Simulation summary

compound	symmetry	system	theory	remark	result
KLaZr2O6	I-42m, #121	-	DFT-PBEsol	-	formation energy from the elements -3.29 eV/atom
NbWSi4	Cmmm, #65	(100)-oriented surface, 9.1 Å thick layer	DFT-PBEsol	-	mean nearest-neighbour (NN) spacing 2.579 Å; distance between the top and bottom atomic planes of the slab 6.969 Å; shortest interatomic contact 2.505 Å
Bi3SbS2Se4	Cm, #8	-	rev-vdW-DF2	-	calculated electronic band gap 0.18 eV
ScGaAlN3	Imm2, #44	neutral Va_N defect (site 2 of 3), supercell of 30 atoms	revPBE	doubtful	total magnetic moment per cell 0.260 μ_B; maximum spin magnetic moment on a single atom 0.033 μ_B